{"formula": "MgCd3O4", "sg": "P-43m", "xc": "r2SCAN", "largest longitudinal e [C/m²]": 1.00, "largest longitudinal d [pC/N]": 13.3, "largest shear d [pC/N]": 23.1, "size of hydrostatic d [pC/N]": 0.0, "largest longitudinal g [mV m/N]": 129, "largest thickness coupling k2 [%]": 6.9}
{"formula": "Al2Se2S", "sg": "Imm2", "xc": "r2SCAN+rVV10 and r2SCAN", "largest longitudinal e [C/m²]": 0.26, "largest longitudinal d [pC/N]": 4.3, "largest shear d [pC/N]": 10.4, "size of hydrostatic d [pC/N]": 1.0, "largest longitudinal g [mV m/N]": 68.0, "largest thickness coupling k2 [%]": 1.3}
{"formula": "Ga₂SnTe", "sg": "#122", "xc": "r2SCAN+rVV10 and r2SCAN", "largest longitudinal e [C/m²]": 0.43, "largest longitudinal d [pC/N]": 6.2, "largest shear d [pC/N]": 10.9, "size of hydrostatic d [pC/N]": 0.0, "largest longitudinal g [mV m/N]": 36.6, "largest thickness coupling k2 [%]": 1.2}
{"formula": "ordered GaSb₀.₅P₀.₅", "sg": "#122", "xc": "r2SCAN", "largest longitudinal e [C/m²]": 0.26, "largest longitudinal d [pC/N]": 2.3, "largest shear d [pC/N]": 4.2, "size of hydrostatic d [pC/N]": 0.0, "largest longitudinal g [mV m/N]": 18.7, "largest thickness coupling k2 [%]": 0.4}
{"formula": "KSi2BO6", "sg": "P212121", "xc": "r2SCAN", "largest longitudinal e [C/m²]": 0.05, "largest longitudinal d [pC/N]": 0.5, "largest shear d [pC/N]": 2.2, "size of hydrostatic d [pC/N]": 0.0, "largest longitudinal g [mV m/N]": 10.2, "largest thickness coupling k2 [%]": 0.0}
{"formula": "CuNi2AsO6", "sg": "R3", "xc": "r2SCAN+U and HSE06", "largest longitudinal e [C/m²]": 1.59, "largest longitudinal d [pC/N]": 8.2, "largest shear d [pC/N]": 16.0, "size of hydrostatic d [pC/N]": 3.8, "largest longitudinal g [mV m/N]": 45.4, "largest thickness coupling k2 [%]": 4.7}
{"formula": "ordered In₀.₅Ga₁.₅O₃", "sg": "#8", "xc": "r2SCAN", "largest longitudinal e [C/m²]": 1.96, "largest longitudinal d [pC/N]": 20.7, "largest shear d [pC/N]": 41.6, "size of hydrostatic d [pC/N]": 19.4, "largest longitudinal g [mV m/N]": 131, "largest thickness coupling k2 [%]": 17.7}
{"formula": "Er₃CuSnS₇", "sg": "#173", "xc": "r2SCAN", "largest longitudinal e [C/m²]": 0.73, "largest longitudinal d [pC/N]": 12.6, "largest shear d [pC/N]": 14.1, "size of hydrostatic d [pC/N]": 4.7, "largest longitudinal g [mV m/N]": 89.5, "largest thickness coupling k2 [%]": 4.4}
{"formula": "yttrium indate (YInO₃)", "sg": "#185", "xc": "r2SCAN", "largest longitudinal e [C/m²]": 0.04, "largest longitudinal d [pC/N]": 0.0, "largest shear d [pC/N]": 0.1, "size of hydrostatic d [pC/N]": 0.3, "largest longitudinal g [mV m/N]": 0.3, "largest thickness coupling k2 [%]": 0.0}
{"formula": "K6CdO4", "sg": "P63mc", "xc": "r2SCAN", "largest longitudinal e [C/m²]": 0.24, "largest longitudinal d [pC/N]": 5.8, "largest shear d [pC/N]": 7.7, "size of hydrostatic d [pC/N]": 0.5, "largest longitudinal g [mV m/N]": 73.0, "largest thickness coupling k2 [%]": 1.2}
{"formula": "selenium disulphide (SeS₂)", "sg": "#5", "xc": "r2SCAN+rVV10 and r2SCAN", "largest longitudinal e [C/m²]": 0.52, "largest longitudinal d [pC/N]": 85.7, "size of hydrostatic d [pC/N]": 15.5, "largest longitudinal g [mV m/N]": 821, "largest thickness coupling k2 [%]": 22.9, "largest shear thickness coupling k2 [%]": 37.3}
{"formula": "silicon ditelluride (SiTe₂)", "sg": "#122", "xc": "r2SCAN+rVV10 and r2SCAN", "largest longitudinal e [C/m²]": 0.02, "largest longitudinal d [pC/N]": 1.7, "largest shear d [pC/N]": 10.9, "size of hydrostatic d [pC/N]": 0.0, "largest longitudinal g [mV m/N]": 19.2, "largest thickness coupling k2 [%]": 0.0}
{"formula": "HfZrRh2Sb2", "sg": "R3m", "xc": "r2SCAN", "largest longitudinal e [C/m²]": 0.32, "largest longitudinal d [pC/N]": 2.2, "largest shear d [pC/N]": 3.8, "size of hydrostatic d [pC/N]": 0.0, "largest longitudinal g [mV m/N]": 11.6, "largest thickness coupling k2 [%]": 0.2}
{"formula": "CrGeSbO₆", "sg": "#102", "xc": "r2SCAN+U and HSE06", "largest longitudinal e [C/m²]": 0.02, "largest longitudinal d [pC/N]": 0.1, "largest shear d [pC/N]": 0.2, "size of hydrostatic d [pC/N]": 0.0, "largest longitudinal g [mV m/N]": 0.8, "largest thickness coupling k2 [%]": 0.0}
{"formula": "kuksite (Pb₃Zn₃(TeO₆)(PO₄)₂)", "xc": "r2SCAN", "largest longitudinal e [C/m²]": 0.47, "largest longitudinal d [pC/N]": 7.4, "largest shear d [pC/N]": 16.5, "size of hydrostatic d [pC/N]": 0.0, "largest longitudinal g [mV m/N]": 36.1, "largest thickness coupling k2 [%]": 0.9}
{"formula": "CaMgIn₄S₈", "sg": "#160", "xc": "r2SCAN", "largest longitudinal e [C/m²]": 0.49, "largest longitudinal d [pC/N]": 9.3, "largest shear d [pC/N]": 14.7, "size of hydrostatic d [pC/N]": 0.7, "largest longitudinal g [mV m/N]": 79.1, "largest thickness coupling k2 [%]": 2.2}
{"formula": "ordered Hf₀.₂₅Zr₀.₇₅O₂", "sg": "#1", "xc": "r2SCAN", "largest longitudinal e [C/m²]": 1.49, "largest longitudinal d [pC/N]": 3.3, "largest shear d [pC/N]": 8.1, "size of hydrostatic d [pC/N]": 8.1, "largest longitudinal g [mV m/N]": 15.6, "largest thickness coupling k2 [%]": 2.8}
{"formula": "Cu2InBS4", "sg": "I-4", "xc": "r2SCAN", "largest longitudinal e [C/m²]": 0.28, "largest longitudinal d [pC/N]": 3.0, "largest shear d [pC/N]": 5.6, "size of hydrostatic d [pC/N]": 0.0, "largest longitudinal g [mV m/N]": 32.0, "largest thickness coupling k2 [%]": 0.6}
{"formula": "Se₂F", "sg": "#1", "xc": "r2SCAN+rVV10 and r2SCAN", "largest longitudinal e [C/m²]": 0.63, "largest longitudinal d [pC/N]": 17.2, "size of hydrostatic d [pC/N]": 16.4, "largest thickness coupling k2 [%]": 4.7, "largest shear thickness coupling k2 [%]": 4.5, "largest clamped film e31f [C/m²]": 0.40}
{"formula": "Al2GeO4", "sg": "Ama2", "xc": "r2SCAN", "largest longitudinal e [C/m²]": 0.70, "largest longitudinal d [pC/N]": 10.9, "largest shear d [pC/N]": 18.9, "size of hydrostatic d [pC/N]": 10.5, "largest longitudinal g [mV m/N]": 176, "largest thickness coupling k2 [%]": 8.9}
{"formula": "LaRhSbO₆", "sg": "#149", "xc": "PBEsol+U", "largest longitudinal e [C/m²]": 0.33, "largest longitudinal d [pC/N]": 3.8, "largest shear d [pC/N]": 8.3, "size of hydrostatic d [pC/N]": 0.0, "largest longitudinal g [mV m/N]": 24.4, "largest thickness coupling k2 [%]": 0.3}
{"formula": "GaAl₂N₃", "sg": "#9", "xc": "r2SCAN", "largest longitudinal e [C/m²]": 0.53, "largest longitudinal d [pC/N]": 1.5, "largest shear d [pC/N]": 2.5, "size of hydrostatic d [pC/N]": 0.0, "largest longitudinal g [mV m/N]": 18.9, "largest thickness coupling k2 [%]": 0.8}
{"formula": "Ti5O9", "sg": "P1", "xc": "r2SCAN+U and HSE06", "largest longitudinal e [C/m²]": 1.65, "largest longitudinal d [pC/N]": 6.8, "largest shear d [pC/N]": 12.8, "size of hydrostatic d [pC/N]": 3.3, "largest longitudinal g [mV m/N]": 23.7, "largest thickness coupling k2 [%]": 3.2}
{"formula": "IrPSe", "sg": "#29", "xc": "r2SCAN", "largest longitudinal e [C/m²]": 0.16, "largest longitudinal d [pC/N]": 0.6, "largest shear d [pC/N]": 1.1, "size of hydrostatic d [pC/N]": 0.2, "largest longitudinal g [mV m/N]": 4.0, "largest thickness coupling k2 [%]": 0.0}